DFT results

(101) surface of α-cristobalite SiO2 with 4.9 Q³ silanols/nm², band of the Si-O stretch of OH bonded to Si (mixed with the bend of OH bonded to Si; motion of the slab's own bonds; the higher in wavenumber of 2 such; one mode per cell) at the reacting site before the step O-SiMe3* + SiH2Cl2 → O-SiH2Cl* + SiMe3Cl (earlier: SiMe3(NMe2) binds at O-H and loses NMe2 as HNMe2), simulation cell of 1.6 nm² by rev-vdW-DF2 -> mean length of the stretching bonds 1.645 Å